With HSE06 hybrid DFT, we obtain for a carbon atom occupying a boron lattice site (C(B)) in hexagonal B2Co3Zr (space group P6/mmm) (1-in-12 replacement) an energy of substitution of 1.23 eV. With MACE-MPA-0 (machine-learned potential), we obtain for a platinum atom occupying a copper lattice site (Pt(Cu)) in cubic AgAl6Cu (space group Fm-3m) (1-in-4 replacement) an energy of substitution of -1.77 eV. Calculations on Br substituting for As (6-fold site) in WAs2 (space group C2/m) (1 in 24) with DFT (PBEsol) (remark: doubtful: the cell isn't fully relaxed) yield an energy of substitution of 2.04 eV. Calculations on a nitrogen atom occupying an oxygen lattice site (N(O)) (site 4 of 4) in monoclinic Cl2MgO8 (space group P21/c) (1-in-32 replacement) with r2SCAN+rVV10 yield an energy of substitution of 4.52 eV. With r2SCAN-L, we obtain for a tin atom occupying an antimony lattice site (Sn(Sb)) (next to 1 Al and 3 Ga) in monoclinic Al3As6Ga5Sb2 (space group Pm) (1-in-4 replacement) (remark: doubtful: it includes the strain energy of another functional's geometry) an energy of substitution of 0.82 eV. With r2SCAN meta-GGA, we obtain for a nitrogen atom occupying an oxygen lattice site (N(O)) (next to 3 Ga and 1 Ni) in orthorhombic nickel gallate (NiGa2O4) (space group Imma) (1-in-16 replacement) (remark: not the ground state) an energy of substitution of 3.85 eV. Calculations on a titanium atom occupying a zirconium lattice site (Ti(Zr)) in monoclinic CaP4Y2Zr (space group P2/m) (1-in-4 replacement) with r2SCAN meta-GGA yield an energy of substitution of 1.39 eV. With PET-OMat-S (machine-learned potential), we obtain for an iron atom occupying a platinum lattice site (Fe(Pt)) in orthorhombic HfIrNiPt (space group Pmmm) (1-in-8 replacement) an energy of substitution of 1.45 eV. With r2SCAN+SOC, we obtain for a tungsten atom occupying a niobium lattice site (W(Nb)) (next to 8 Nb) in cubic Mo7Nb9 (space group Pm-3m) (1-in-18 replacement) (remark: doubtful: it includes the strain energy of another functional's geometry) an energy of substitution of -0.02 eV. Calculations on a ruthenium atom occupying an iron lattice site (Ru(Fe)) (next to 4 Co and 4 Fe) in inverse Heusler CoFe2Ge (1-in-16 replacement) with DFT (PBEsol) yield an energy of substitution of 1.23 eV. Calculations on a molybdenum atom occupying a titanium lattice site (Mo(Ti)) (site 2 of 2) in orthorhombic GaOTi3 (space group Cmcm) (1-in-18 replacement) with OFR2 (remark: doubtful: it includes the strain energy of another functional's geometry) yield an energy of substitution of 1.47 eV. With rVV10, we obtain for a calcium atom occupying a silver lattice site (Ca(Ag)) in monoclinic AgCNO (space group P21/m) (1-in-8 replacement) an energy of substitution of -3.84 eV. Calculations on a chlorine atom occupying a tellurium lattice site (Cl(Te)) (site 1 of 6) in monoclinic Cd4HgMgTe6 (space group Cm) (1-in-18 replacement) with HSE06 hybrid DFT (remark: doubtful: it includes the strain energy of another functional's geometry) yield an energy of substitution of 0.54 eV. With r2SCAN meta-GGA, we obtain for a selenium atom occupying a tellurium lattice site (Se(Te)) (3-fold site) in rhombohedral Sb4Te3 (space group R-3m) (1-in-12 replacement) an energy of substitution of -0.15 eV. With SevenNet-l3i5 (machine-learned potential), we obtain for an indium atom occupying a calcium lattice site (In(Ca)) (site 3 of 3) in rhombohedral Ca3Gd4O9 (space group R3) (1-in-6 replacement) an energy of substitution of 3.86 eV. Calculations on a cobalt atom occupying a silver lattice site (Co(Ag)) in rhombohedral AgNiTe2 (space group R-3m) (1-in-7 replacement) with PET-OMat-S (machine-learned potential) yield an energy of substitution of 0.57 eV.